CH₃N₃O₂Se [No. 2]
functional: DFT (LDA)
computed minimum direct energy gap: 3.647 eV

CsAgZnSe₂ [No. 67]
functional: r2SCAN+D4
computed minimum direct energy gap: 2.373 eV

CO₂ [No. 166]
functional: HSE06+D3
computed minimum direct energy gap: 9.072 eV
median ħω of optical transitions: 11.52 eV

Mg₂Pb₂S₂TeSe [No. 6]
functional: SOGGA11-X
computed minimum direct energy gap: 3.727 eV
median ħω of optical transitions: 6.591 eV